DFT results

compound; case; theory; remark; ¹⁷O QCC (C_Q) [MHz]
underdense amorphous InGaZnO4 of density 4.75 g/cm³; "O atom (bonded to 2 In and 1 Ga; 3.57 Å from the defect) at an O vacancy holding two H (charge +2; as one H on metal and a hydroxyl; the missing O was bonded to 1 In, 1 Ga and 1 Zn; nearest metals Ga at 1.8 Å, In at 2.1 Å, Zn at 2.6 Å, Ga at 3.1 Å and Zn at 3.8 Å)"; HSE06 on r2SCAN geometries; "such values missed their lab check; a learned potential made the glass"; 6.25